Simulation summary

Formula  Symmetry  Case  expt.  Theory  Result
SrB₂C₈  C2/c, No. 15  temperature: 300  -  DFT (r2SCAN)  largest eigenvalue of κ_lat (r2SCAN, phonon BTE, T = 300 K) 82.24 W m-1 K-1; average lattice thermal conductivity κL at 300 K without isotope scattering (Boltzmann transport equation, r2SCAN) 57.13 W m-1 K-1; 4-phonon to total scattering rate ratio for heat-carrying modes (phonon BTE, r2SCAN, 300 K) 4.8 %; κ-weighted median phonon MFP (r2SCAN, BTE, 300 K) 40.8 nm; lattice thermal conductivity along the a axis at 300 K from the Boltzmann transport equation with r2SCAN 65.72 W m-1 K-1; b-axis lattice thermal conductivity at 300 K from the Boltzmann transport equation with r2SCAN 82.24 W m-1 K-1
CuZn₂AlS₄  I4̄, No. 82  temperature: 300  -  DFT (r2SCAN)  largest eigenvalue of κ_lat (r2SCAN, phonon BTE, T = 300 K) 12.27 W m-1 K-1; average lattice thermal conductivity κL at 300 K without isotope scattering (Boltzmann transport equation, r2SCAN) 12.20 W m-1 K-1; 4-phonon to total scattering rate ratio for heat-carrying modes (phonon BTE, r2SCAN, 300 K) 13.0 %; κ-weighted median phonon MFP (r2SCAN, BTE, 300 K) 328.0 nm; lattice thermal conductivity along the a axis at 300 K from the Boltzmann transport equation with r2SCAN 11.95 W m-1 K-1; b-axis lattice thermal conductivity at 300 K from the Boltzmann transport equation with r2SCAN 11.95 W m-1 K-1
Sc2PdB3C3Bi  R3  temperature: 300  -  DFT (r2SCAN)  largest eigenvalue of κ_lat (r2SCAN, phonon BTE, T = 300 K) 25.86 W m-1 K-1; average lattice thermal conductivity κL at 300 K without isotope scattering (Boltzmann transport equation, r2SCAN) 22.73 W m-1 K-1; 4-phonon to total scattering rate ratio for heat-carrying modes (phonon BTE, r2SCAN, 300 K) 5.2 %; κ-weighted median phonon MFP (r2SCAN, BTE, 300 K) 23.4 nm; lattice thermal conductivity along the a axis at 300 K from the Boltzmann transport equation with r2SCAN 25.86 W m-1 K-1; b-axis lattice thermal conductivity at 300 K from the Boltzmann transport equation with r2SCAN 25.86 W m-1 K-1
SrLaAlO₄  P2₁/c, No. 14  temperature: 300  SrLaAlO4 (I4/mmm): thermal conductivity = 6.1 W/(m K) (single crystal, Yb-doped laser crystal)  DFT (r2SCAN)  largest eigenvalue of κ_lat (r2SCAN, phonon BTE, T = 300 K) 2.94 W m-1 K-1; average lattice thermal conductivity κL at 300 K without isotope scattering (Boltzmann transport equation, r2SCAN) 2.53 W m-1 K-1; 4-phonon to total scattering rate ratio for heat-carrying modes (phonon BTE, r2SCAN, 300 K) 6.6 %; κ-weighted median phonon MFP (r2SCAN, BTE, 300 K) 22.1 nm; lattice thermal conductivity along the a axis at 300 K from the Boltzmann transport equation with r2SCAN 2.33 W m-1 K-1; b-axis lattice thermal conductivity at 300 K from the Boltzmann transport equation with r2SCAN 2.94 W m-1 K-1
Sr₂HfO₄  Pbca, No. 61  temperature: 300  -  DFT (r2SCAN)  largest eigenvalue of κ_lat (r2SCAN, phonon BTE, T = 300 K) 2.06 W m-1 K-1; average lattice thermal conductivity κL at 300 K without isotope scattering (Boltzmann transport equation, r2SCAN) 1.91 W m-1 K-1; 4-phonon to total scattering rate ratio for heat-carrying modes (phonon BTE, r2SCAN, 300 K) 17.8 %; κ-weighted median phonon MFP (r2SCAN, BTE, 300 K) 3.9 nm; lattice thermal conductivity along the a axis at 300 K from the Boltzmann transport equation with r2SCAN 2.02 W m-1 K-1; b-axis lattice thermal conductivity at 300 K from the Boltzmann transport equation with r2SCAN 2.06 W m-1 K-1
LiTaIrAl  F4̄3m, No. 216  temperature: 300  -  DFT (r2SCAN)  largest eigenvalue of κ_lat (r2SCAN, phonon BTE, T = 300 K) 37.19 W m-1 K-1; average lattice thermal conductivity κL at 300 K without isotope scattering (Boltzmann transport equation, r2SCAN) 37.47 W m-1 K-1; 4-phonon to total scattering rate ratio for heat-carrying modes (phonon BTE, r2SCAN, 300 K) 4.8 %; κ-weighted median phonon MFP (r2SCAN, BTE, 300 K) 142.1 nm; lattice thermal conductivity along the a axis at 300 K from the Boltzmann transport equation with r2SCAN 37.19 W m-1 K-1; b-axis lattice thermal conductivity at 300 K from the Boltzmann transport equation with r2SCAN 37.19 W m-1 K-1
Cs₂CuVTe₃S  P1̄, No. 2  -  -  DFT (r2SCAN)  largest eigenvalue of κ_lat (r2SCAN, phonon BTE, T = 300 K) 0.38 W m-1 K-1
AlVO₄  Cmcm, No. 63  temperature: 300  -  DFT (r2SCAN)  largest eigenvalue of κ_lat (r2SCAN, phonon BTE, T = 300 K) 25.51 W m-1 K-1; average lattice thermal conductivity κL at 300 K without isotope scattering (Boltzmann transport equation, r2SCAN) 22.38 W m-1 K-1; 4-phonon to total scattering rate ratio for heat-carrying modes (phonon BTE, r2SCAN, 300 K) 3.2 %; κ-weighted median phonon MFP (r2SCAN, BTE, 300 K) 46.1 nm; lattice thermal conductivity along the a axis at 300 K from the Boltzmann transport equation with r2SCAN 25.51 W m-1 K-1; b-axis lattice thermal conductivity at 300 K from the Boltzmann transport equation with r2SCAN 21.70 W m-1 K-1
α-B₂O₃  -  temperature: 300  B2O3 (amorphous): thermal conductivity = 0.58 W/(m K) (300 K)  DFT (r2SCAN)  largest eigenvalue of κ_lat (r2SCAN, phonon BTE, T = 300 K) 11.46 W m-1 K-1; average lattice thermal conductivity κL at 300 K without isotope scattering (Boltzmann transport equation, r2SCAN) 9.62 W m-1 K-1; 4-phonon to total scattering rate ratio for heat-carrying modes (phonon BTE, r2SCAN, 300 K) 13.0 %; κ-weighted median phonon MFP (r2SCAN, BTE, 300 K) 14.7 nm; lattice thermal conductivity along the a axis at 300 K from the Boltzmann transport equation with r2SCAN 11.46 W m-1 K-1; b-axis lattice thermal conductivity at 300 K from the Boltzmann transport equation with r2SCAN 11.46 W m-1 K-1
Ag₂CdGeS₄  Pna2₁, No. 33  -  -  DFT (r2SCAN)  largest eigenvalue of κ_lat (r2SCAN, phonon BTE, T = 300 K) 0.56 W m-1 K-1
Rb₂BaGeTe₄  P2₁2₁2₁, No. 19  temperature: 300  -  r²SCAN+rVV10  largest eigenvalue of κ_lat (r2SCAN, phonon BTE, T = 300 K) 0.30 W m-1 K-1; average lattice thermal conductivity κL at 300 K without isotope scattering (Boltzmann transport equation, r2SCAN) 0.28 W m-1 K-1; 4-phonon to total scattering rate ratio for heat-carrying modes (phonon BTE, r2SCAN, 300 K) 14.0 %; κ-weighted median phonon MFP (r2SCAN, BTE, 300 K) 10.0 nm; lattice thermal conductivity along the a axis at 300 K from the Boltzmann transport equation with r2SCAN 0.28 W m-1 K-1; b-axis lattice thermal conductivity at 300 K from the Boltzmann transport equation with r2SCAN 0.30 W m-1 K-1
CuPt-ordered In2AsP  R3m  temperature: 300  -  r²SCAN+rVV10  largest eigenvalue of κ_lat (r2SCAN, phonon BTE, T = 300 K) 32.88 W m-1 K-1; average lattice thermal conductivity κL at 300 K without isotope scattering (Boltzmann transport equation, r2SCAN) 32.68 W m-1 K-1; 4-phonon to total scattering rate ratio for heat-carrying modes (phonon BTE, r2SCAN, 300 K) 32.0 %; κ-weighted median phonon MFP (r2SCAN, BTE, 300 K) 695.9 nm; lattice thermal conductivity along the a axis at 300 K from the Boltzmann transport equation with r2SCAN 32.43 W m-1 K-1; b-axis lattice thermal conductivity at 300 K from the Boltzmann transport equation with r2SCAN 32.43 W m-1 K-1
inverse perovskite Sr₃GeO  Pnma, No. 62  -  -  r²SCAN+rVV10  largest eigenvalue of κ_lat (r2SCAN, phonon BTE, T = 300 K) 2.08 W m-1 K-1
PtHfO₄  Pmn2₁, No. 31  -  -  DFT (r2SCAN)  largest eigenvalue of κ_lat (r2SCAN, phonon BTE, T = 300 K) 39.30 W m-1 K-1; r2SCAN-calculated κph/CLTE at T = 300 K 7.31 MW/m
RhBO3  P6322  -  -  DFT (r2SCAN)  largest eigenvalue of κ_lat (r2SCAN, phonon BTE, T = 300 K) 46.59 W m-1 K-1; r2SCAN-calculated κph/CLTE at T = 300 K 10.17 MW/m
TlCuHfTe₃  Pnma, No. 62  -  -  r²SCAN+rVV10  largest eigenvalue of κ_lat (r2SCAN, phonon BTE, T = 300 K) 1.22 W m-1 K-1